Crystal; Space group; Functional; E_f [eV per atom]
TaOI2; #12; r²SCAN+rVV10; -1.5
Y2ScAlO6; #14; r²SCAN; -3.7